{"compound": "hafnium titanium carbide (HfTiC)", "space_group": "C2/m", "method": "DFT-r2SCAN", "interband ε2 (0.5 eV)": 46, "interband ε2 (0.75 eV)": 36, "interband ε2 (1 eV)": 26, "interband ε2 (1.25 eV)": 20, "interband ε2 (1.5 eV)": 20, "interband ε2 (2 eV)": 15}
{"compound": "Ti3CrIr2", "space_group": "Cmmm", "method": "DFT-r2SCAN", "mean Bader charge (Ti) [e]": 1.38, "mean Bader charge (Cr) [e]": -0.48, "mean Bader charge (Ir) [e]": -1.82}
{"compound": "In15Bi4Sb", "space_group": "P4/mmm", "method": "r²SCAN+rVV10", "states at Fermi level with spin-orbit coupling [per eV per atom]": 0.47}
{"compound": "intermetallic Ag₅In", "space_group": "Cmmm", "method": "DFT-r2SCAN", "colour CIELAB (L*)": 92, "colour CIELAB (a*)": 2, "colour CIELAB (b*)": 9, "colour CIELAB (C*)": 9}
{"compound": "intermetallic Y₆In₂Al", "space_group": "P-62m", "method": "DFT-r2SCAN", "electrons per atom (filled shells, Al 3p)": 2.6, "band centre from the Fermi level (filled shells, Al 3p) [eV]": -1.49}
{"compound": "C11H13CuNO6", "space_group": "P21", "method": "r²SCAN+rVV10", "mean electron effective mass [electron masses]": 15.00}
{"compound": "strontium rhodium germanide (Sr₃Rh₄Ge₄)", "space_group": "I-43m", "method": "DFT-r2SCAN", "nearest neighbours (Rh–Ge) [Å]": 2.41, "nearest neighbours (Sr–Ge) [Å]": 3.16}
{"compound": "Na₅Bi(P₂O₇)₂", "space_group": "P-1", "method": "DFT-r2SCAN", "energy above hull [meV/atom]": 1, "cohesive energy [eV/atom]": 4.88, "density [g/cm³]": 3.68, "formation energy with spin-orbit coupling [eV/atom]": -2.318}